First-principles data

The reaction [C6H6N]* + HfCl4 → Cl* + [C6H6N]HfCl3 at a full inhibitor layer of aniline (bound by aniline + OH* → C6H6N* + H2O; 4.2 per nm²) on Cu2O(100) model of the Cu native oxide, with 5.6 bridging OH sites per nm² (slab cell with a surface area of 1.43 nm²) was studied in rev-vdW-DF2//r2SCAN+rVV10 (remark: not checked against measurements; from a constrained structure, not a true saddle), where its transition-state energy referenced to the reactants at infinite separation equals 1.29 eV and its transition-state energy relative to the adsorbed state equals 1.63 eV.